Simulation summary

melt-quenched amorphous InGaZnO4 (quench rate 270 K/ps), O atom (bonded to 1 In and 3 Zn; 3.99 Å from the defect) at interstitial H (charge -1; as a hydroxyl; nearest metals Zn at 2.4 Å, Ga at 2.4 Å, Ga at 2.8 Å, Ga at 3.4 Å and Ga at 3.6 Å); DFT (r2SCAN) (remark: such values missed their lab check; a learned potential made the glass; metals trap two of the electrons, and in HSE06 such forms are almost never as stable as charge +1; includes a lasting rearrangement of the glass); ¹⁷O QCC (C_Q) -2.62 MHz; quadrupole asymmetry parameter η 0.31